First-principles data

compound, space group, case, theory, remark, defect formation energy [eV]
NbMoN, "P4/nmm, No. 129", "neutral Mo vacancy defect (v_Mo), 24-atom cell, from the pure elements", mBEEF, doubtful: it includes the strain energy of another functional's geometry, 3.53
Sc₂Ga₂GeO₈, "C2/m, No. 12", "neutral Sc vacancy defect (v_Sc), 26-atom cell, from the pure elements", HSE, -, 13.16